r2SCAN+rVV10 run on hexagonal CrV3S8 (P-6m2, No. 187) finished: shear elastic modulus = 30.0 GPa, Young modulus = 74.7 GPa, Poisson's ratio = 0.25, density = 3.70 g/cc, inverse volume compressibility = 33.5 GPa, universal anisotropy factor A_U = 5.9
r2SCAN run on La3BeAlS7 (P63) finished: shear elastic modulus = 32.8 GPa, Young modulus = 82.9 GPa, Poisson's ratio = 0.26, density = 4.17 g/cc, inverse volume compressibility = 57.8 GPa, universal anisotropy factor A_U = 0.11
r2SCAN run on monoclinic Zr2Rh3Zn2 (C2/m, No. 12) finished: shear elastic modulus = 58.1 GPa, Young modulus = 154 GPa, Poisson's ratio = 0.33, density = 9.04 g/cc, inverse volume compressibility = 145 GPa, universal anisotropy factor A_U = 0.35
r2SCAN run on orthorhombic YNiAl2 (Cmcm, No. 63) finished: shear elastic modulus = 64.2 GPa, Young modulus = 158 GPa, Poisson's ratio = 0.23, density = 4.72 g/cc, inverse volume compressibility = 95.5 GPa, universal anisotropy factor A_U = 0.43
r2SCAN run on rhombohedral CaAu4Zn2Ga (R-3m, No. 166) finished: shear elastic modulus = 13.4 GPa, Young modulus = 38.0 GPa, Poisson's ratio = 0.42, density = 11.4 g/cc, inverse volume compressibility = 71.3 GPa, universal anisotropy factor A_U = 4.9
r2SCAN run on trigonal Ba2NiCu3Si2 (P3m1, No. 156) finished: shear elastic modulus = 29.1 GPa, Young modulus = 76.4 GPa, Poisson's ratio = 0.31, density = 5.78 g/cc, inverse volume compressibility = 66.5 GPa, universal anisotropy factor A_U = 3.5
r2SCAN+rVV10 run on La4P2TeS (P2/m) finished: shear elastic modulus = 41.5 GPa, Young modulus = 105 GPa, Poisson's ratio = 0.26, density = 5.65 g/cc, inverse volume compressibility = 74.3 GPa, universal anisotropy factor A_U = 1.5
r2SCAN run on rhombohedral BaCa2(PO4)2 (R-3, No. 148) finished: shear elastic modulus = 34.0 GPa, Young modulus = 90.3 GPa, Poisson's ratio = 0.33, density = 4.15 g/cc, inverse volume compressibility = 88.3 GPa, universal anisotropy factor A_U = 2.9
r2SCAN run on tetragonal ScRuCu2 (P4/mmm, No. 123) finished: shear elastic modulus = 51.4 GPa, Young modulus = 138 GPa, Poisson's ratio = 0.35, density = 8.11 g/cc, inverse volume compressibility = 149 GPa, universal anisotropy factor A_U = 2.7
r2SCAN+rVV10 run on BaS3 (P21212) finished: shear elastic modulus = 21.2 GPa, Young modulus = 53.0 GPa, Poisson's ratio = 0.25, density = 3.66 g/cc, inverse volume compressibility = 35.3 GPa, universal anisotropy factor A_U = 0.24; vs experimental value: BaS3 (P-421m): density = 3.94 g/cm³
r2SCAN+rVV10 run on cubic Ba6Bi2ON (Fm-3m, No. 225) finished: shear elastic modulus = 25.7 GPa, Young modulus = 64.1 GPa, Poisson's ratio = 0.25, density = 6.49 g/cc, inverse volume compressibility = 42.3 GPa, universal anisotropy factor A_U = 0.00
r2SCAN run on Hf4PtCu (Cmmm) finished: shear elastic modulus = 57.5 GPa, Young modulus = 152 GPa, Poisson's ratio = 0.32, density = 14.2 g/cc, inverse volume compressibility = 145 GPa, universal anisotropy factor A_U = 0.73
r2SCAN run on hexagonal Ti4SiC2S (P-6m2, No. 187) finished: shear elastic modulus = 135 GPa, Young modulus = 324 GPa, Poisson's ratio = 0.20, density = 4.51 g/cc, inverse volume compressibility = 179 GPa, universal anisotropy factor A_U = 0.08
r2SCAN run on hexagonal Zr6RhGa2 (P-62m, No. 189) finished: shear elastic modulus = 54.4 GPa, Young modulus = 141 GPa, Poisson's ratio = 0.29, density = 7.16 g/cc, inverse volume compressibility = 114 GPa, universal anisotropy factor A_U = 0.01
r2SCAN run on cubic YMgAgIn (F-43m, No. 216) finished: shear elastic modulus = 26.3 GPa, Young modulus = 69.6 GPa, Poisson's ratio = 0.32, density = 6.21 g/cc, inverse volume compressibility = 65.4 GPa, universal anisotropy factor A_U = 1.6
r2SCAN run on tetragonal SrCoNiSi2 (I-4m2, No. 119) finished: shear elastic modulus = 59.5 GPa, Young modulus = 140 GPa, Poisson's ratio = 0.18, density = 5.19 g/cc, inverse volume compressibility = 65.7 GPa, universal anisotropy factor A_U = 1.4
r2SCAN run on orthorhombic Zr2NiN (Cmcm, No. 63) finished: shear elastic modulus = 68.1 GPa, Young modulus = 182 GPa, Poisson's ratio = 0.33, density = 7.32 g/cc, inverse volume compressibility = 182 GPa, universal anisotropy factor A_U = 1.1
r2SCAN+rVV10 run on monoclinic V2WSe6 (C2/m, No. 12) finished: shear elastic modulus = 25.3 GPa, Young modulus = 62.4 GPa, Poisson's ratio = 0.23, density = 6.75 g/cc, inverse volume compressibility = 34.6 GPa, universal anisotropy factor A_U = 3.8
r2SCAN run on Y6ZnSn2 (P-62m) finished: shear elastic modulus = 37.0 GPa, Young modulus = 92.0 GPa, Poisson's ratio = 0.24, density = 5.44 g/cc, inverse volume compressibility = 59.0 GPa, universal anisotropy factor A_U = 0.42
r2SCAN run on hexagonal Gd10Si8O3 (P6/mmm, No. 191) finished: shear elastic modulus = 64.1 GPa, Young modulus = 158 GPa, Poisson's ratio = 0.23, density = 7.21 g/cc, inverse volume compressibility = 96.7 GPa, universal anisotropy factor A_U = 0.17
r2SCAN+rVV10 run on monoclinic (NH4)2MgF4 (P2_1/c, No. 14) finished: shear elastic modulus = 23.6 GPa, Young modulus = 61.6 GPa, Poisson's ratio = 0.30, density = 2.06 g/cc, inverse volume compressibility = 50.6 GPa, universal anisotropy factor A_U = 0.98
r2SCAN run on monoclinic Sc2HfZrAs4 (P2/m, No. 10) finished: shear elastic modulus = 67.9 GPa, Young modulus = 169 GPa, Poisson's ratio = 0.24, density = 6.78 g/cc, inverse volume compressibility = 109 GPa, universal anisotropy factor A_U = 0.84
r2SCAN run on rhombohedral Ta3V3Ir2 (R32, No. 155) finished: shear elastic modulus = 130 GPa, Young modulus = 334 GPa, Poisson's ratio = 0.28, density = 14.7 g/cc, inverse volume compressibility = 255 GPa, universal anisotropy factor A_U = 0.33
r2SCAN+rVV10 run on monoclinic Ca2ZnBiAs (P2_1/m, No. 11) finished: shear elastic modulus = 18.6 GPa, Young modulus = 47.5 GPa, Poisson's ratio = 0.28, density = 5.10 g/cc, inverse volume compressibility = 32.6 GPa, universal anisotropy factor A_U = 2.2
r2SCAN run on monoclinic Yb2IrGe2 (C2/m, No. 12) finished: shear elastic modulus = 45.5 GPa, Young modulus = 116 GPa, Poisson's ratio = 0.28, density = 11 g/cc, inverse volume compressibility = 86.1 GPa, universal anisotropy factor A_U = 0.35
r2SCAN+rVV10 run on rhombohedral Tl2Zr(BO3)2 (R-3m, No. 166) finished: shear elastic modulus = 29.1 GPa, Young modulus = 76.4 GPa, Poisson's ratio = 0.31, density = 6.68 g/cc, inverse volume compressibility = 47.2 GPa, universal anisotropy factor A_U = 7.3
r2SCAN run on tetragonal Y4ScAl5 (P4/mmm, No. 123) finished: shear elastic modulus = 37.8 GPa, Young modulus = 95.8 GPa, Poisson's ratio = 0.27, density = 3.95 g/cc, inverse volume compressibility = 68.4 GPa, universal anisotropy factor A_U = 4.6
r2SCAN run on monoclinic Zr2CuP (P2_1/m, No. 11) finished: shear elastic modulus = 91.5 GPa, Young modulus = 229 GPa, Poisson's ratio = 0.25, density = 6.73 g/cc, inverse volume compressibility = 152 GPa, universal anisotropy factor A_U = 0.31
r2SCAN run on orthorhombic Yb3Ir3Ga8 (Immm, No. 71) finished: shear elastic modulus = 53.3 GPa, Young modulus = 135 GPa, Poisson's ratio = 0.27, density = 11 g/cc, inverse volume compressibility = 96.7 GPa, universal anisotropy factor A_U = 0.25
r2SCAN+rVV10 run on tetragonal Sr2CuO2Br2 (I4/mmm, No. 139) finished: shear elastic modulus = 32.2 GPa, Young modulus = 77.9 GPa, Poisson's ratio = 0.21, density = 5.26 g/cc, inverse volume compressibility = 30.1 GPa, universal anisotropy factor A_U = 3.0
r2SCAN+rVV10 run on monoclinic C3H3O3N2Br (P2_1/m, No. 11) finished: shear elastic modulus = 7.4 GPa, Young modulus = 18.7 GPa, Poisson's ratio = 0.27, density = 2.36 g/cc, inverse volume compressibility = 12.0 GPa, universal anisotropy factor A_U = 4.2
r2SCAN+U run on rhombohedral MnTiF6 (manganese(II) hexafluorotitanate) (R-3, No. 148) finished: shear elastic modulus = 21.3 GPa, Young modulus = 41.9 GPa, Poisson's ratio = -0.02, density = 3.21 g/cc, inverse volume compressibility = 9.6 GPa, universal anisotropy factor A_U = 5.0; vs experimental value: MnTiF6 (VF3 type, R-3c): density = 3.09 g/cm³ (powder, X-ray density)